When the band of the free S-H stretch of hydrogen-bonded SH2 bonded to Zn (one mode per cell) at the reacting site before the step S-H* + HfCl4 → S-HfCl3* + HCl on ZB ZnS(110) at a coverage of 1 H$_{2}$S per top-layer Zn (2/3 as H$_{2}$S*, 1/3 as SH* + H*) (lateral cell size 1.2 nm²) is calculated with r²SCAN+rVV10, the average bond length for the stretching mode is 1.346 Å and the Cartesian force constant of the bonded pair projected onto the bond axis is 24.6 eV/Å².